Simulation summary

DFT (r2SCAN) gives Sn3AsTe2 (space group C2/m) a ΔH_f of -0.15 eV/atom. r2SCAN+rVV10 gives Zn3Mo2O9 (space group P21/m) (remark: doubtful: it includes the strain energy of another functional's geometry) a ΔH_f of -1.93 eV/atom. hybrid DFT (HSE06) predicts that Hg3Mg6Se4S2Te3 (space group Cm) has a ΔH_f of -0.98 eV/atom. PET-OMat-S (machine-learned potential) predicts that Sc3PdNi2 (space group P4/mmm) has a ΔH_f of -0.63 eV/atom. SevenNet-0 (machine-learned potential) predicts that CaCu2Zn2 (space group I4/mmm) has a ΔH_f of -0.18 eV/atom. r2SCAN+D3(BJ) gives ordered BaPt2As0.25P0.75 (space group C222) a ΔH_f of -0.96 eV/atom. MACE-MPA-0 (machine-learned potential) gives WCo8 (space group I4/mmm) a ΔH_f of 0.04 eV/atom. DFT (LDA) gives CsKNa2Te2 (space group P21/m) (remark: doubtful: it includes the strain energy of another functional's geometry) a ΔH_f of -1.01 eV/atom. BEEF-vdW predicts that ordered PbSnSe0.25S1.25Te0.5 (space group Fmm2) has a ΔH_f of -0.47 eV/atom. hybrid DFT (HSE06) gives a 2D sheet of CaMnCl4 (space group P2/m) (1-layer slab) (remark: doubtful: it includes the strain energy of another functional's geometry) a ΔH_f of -2.05 eV/atom. vdW-DF3-opt2 gives HgZn2Te3 (space group Imm2) a ΔH_f of -0.28 eV/atom. DFT (r2SCAN) predicts that Fe8Co2Si (space group C2/m) has a ΔH_f of -0.13 eV/atom.